First-principles data

Compound  System  Method  Remark  Zn 2p core-level shift (CLS) from the mean Zn binding energy in the pristine film [eV]
amorphous In-Ga-Zn oxide (In:Ga:Zn = 2:1:2)  Zn atom (neighbours O at 1.98, 2.02 and 2.07 Å; H at 1.67 Å; nearest metal Zn at 2.66 Å; 1.67 Å from the defect) at interstitial H (charge -1; as H on metal; nearest metals Zn at 1.7 Å, Zn at 1.7 Å, In at 3.2 Å, In at 3.2 Å and Zn at 3.5 Å)  LAK ΔSCF on r2SCAN geometries  not checked against measurements; a learned potential made the glass; usually not the lowest form at this charge; without the cell's charged background, about 0.2 eV higher per unit of positive charge  0.01